Calculated properties

When Cd2Si2SbAs3 (space group C2) is calculated with HSE06 with spin-orbit coupling, the excess of the least direct gap over the band gap with spin-orbit coupling in HSE06 is 0.00 eV.